Simulation summary

gas-phase reaction CrI3 → CrI2 + I by CCSD(T)//PBE0-D3(BJ) (remark: a large T1 diagnostic; the program warned about an electronic state) → bond dissociation enthalpy at 298 K 164.0 kJ/mol
gas-phase reaction Cu(EtCp) → Cu + EtCp by CCSD(T)//PBE0-D3(BJ) (remark: not checked against measurements; the program warned about an electronic state) → bond dissociation enthalpy at 298 K 250.7 kJ/mol
gas-phase reaction Ni(OAc)2 → Ni(OAc) + OAc by CCSD(T)//PBE0-D3(BJ) (remark: not checked against measurements; a ground state's spin is unsure; a large T1 diagnostic; the program warned about an electronic state) → bond dissociation enthalpy at 298 K 425.6 kJ/mol
gas-phase reaction Mn(CO)5 → Mn(CO)4 + CO by CCSD(T)//PBE0-D3(BJ) (remark: a ground state's spin is unsure; a large T1 diagnostic; the program warned about an electronic state) → bond dissociation enthalpy at 298 K -519.8 kJ/mol